{"formula": "CaSeO4", "sg": "#46", "xc": "r2SCAN", "electronic permittivity by r2SCAN": 3.08}
{"formula": "MgSnAsP", "sg": "#24", "xc": "HSE06", "computed least direct gap [eV]": 1.72}
{"formula": "Fe3NiGe4", "sg": "R3", "xc": "r2SCAN", "net moment [μB/atom]": 0.25}
{"formula": "Fe5N", "sg": "P-6m2", "xc": "r2SCAN", "largest atomic moment [μB]": 3.06, "magnetisation [T]": 0.00, "size of the spin polarisation at Fermi level [%]": 0.00, "lead of parallel spins over the best other order [meV per magnetic atom]": -19}